Simulation summary

Formula, System, Theory, Remark, Result
polar o-phase (Pca21) Hf0.5Zr0.5O2 (001) film with 6 layers of metal ions and vacuum on both sides, "polar axis c, Hf and Zr in alternate planes, with 1 × (O replaced by NH) on each face per 26 Å² cell, faces named by its polarization as cut", r²SCAN+rVV10, "not checked against measurements; the film left that phase as it relaxed, and what it became depends on the search", mean cation Bader charge in cation layer 1 (counted from the polarization's positive face) 2.55 e; mean cation Bader charge in cation layer 2 (counted from the polarization's positive face) 2.66 e; mean cation Bader charge in cation layer 3 (counted from the polarization's positive face) 2.66 e; mean cation Bader charge in cation layer 4 (counted from the polarization's positive face) 2.66 e; mean cation Bader charge in cation layer 5 (counted from the polarization's positive face) 2.66 e; mean cation Bader charge in cation layer 6 (counted from the polarization's positive face) 2.56 e
a-TiO2 with a surface OH coverage of 4.1 per nm², "reaction O-H* + Mo(PhEt)2 → O-Mo(PhEt)(PhEt·H)* (Mo(PhEt)2 = bis(ethylbenzene)molybdenum), surface cell area 1.46 nm², p = 10 Pa", transition-state theory on optB88-vdW//r²SCAN+rVV10, "r2SCAN+rVV10 missed its lab check on sticking probabilities; a lower path may exist; a spin crossing wasn't calculated; a structure isn't fully relaxed; an electron probably moves on adsorption; its electronic state is in doubt; one patch of a glass that a learned potential made; the adsorbed molecule is an ion; the path was followed in a higher electronic state; the product can fall back, so it assumes a further step that takes 1 s", "log10 of the net rate per site in s⁻¹, ignoring competing reactions (150 °C) -4.1; log10 of the net rate per site in s⁻¹, ignoring competing reactions (250 °C) -3.5; log10 of the net rate per site in s⁻¹, ignoring competing reactions (350 °C) -3.3; log10 of the net rate per site in s⁻¹, ignoring competing reactions (450 °C) -4.6"
a-HfO2 with a surface OH coverage of 6.7 per nm², "reaction O-H* + MoOF4 → O-MoOF3* + HF, surface cell area 1.19 nm², p = 10 Pa", transition-state theory on rev-vdW-DF2//r²SCAN+rVV10, not checked against measurements; one patch of a glass that a learned potential made, Arrhenius activation energy of desorption of the gaseous product (250 °C) 0.63 eV; log10 of the rate constant of desorption of the gaseous product in s⁻¹ (250 °C) 10.9
clean (10-10) face of GaN, "reaction AlCl3(g) → AlCl2* + Cl* (dissociative adsorption; AlCl2 goes to the Ga atom and Cl to the N atom) at two bonded surface atoms (bare Ga and bare N), cell cross-section 1.32 nm² parallel to the surface", r²SCAN+rVV10, -, Bader charge of the reacting Ga atom at the transition state 0.68 e; Bader charge of the reacting N atom at the transition state -1.27 e; Bader charge of the reacting Al atom at the transition state 2.33 e; Bader charge of the reacting Cl atom at the transition state -0.23 e
hydrogen transfer from TiHN* to the N/Ti-terminated TiN(100) surface to give TiN* and H*, -, rev-vdW-DF2, -, Ti-H distance in the transition state (breaking bond) 3.59 Å; magnitude of the transition state's imaginary frequency (rigid slab) 273 cm-1; net Bader charge on the adsorbate in the transition state -0.57 e; zero-point correction to the forward barrier -0.07 eV
adsorbed NH2NH on Mo(110) with preadsorbed (CH3)3CN at 2.9 per nm², 1.75 nm² of surface per periodic cell, rev-vdW-DF2, -, net Bader charge on the adsorbate -0.51 e; work function change on adsorption -0.23 eV; highest harmonic wavenumber of the adsorbate 3369 cm-1
Al(CH2CHCH2)(N(CH3)2) adsorbed on Al/Ni-terminated NiAl(110), -, r²SCAN+rVV10//rev-vdW-DF2, the same calculation in rev-vdW-DF2 missed its lab check, "formation energy (against Al(s), CH4(g), NH3(g) and H2(g)) 3.41 eV"
"one Cs atom on free-standing monolayer 1H-MoS2 with two S vacancies, one in each face and as close as they can be", at the transition state for passing through, r²SCAN+rVV10, -, deformation energy of the sheet 5.91 eV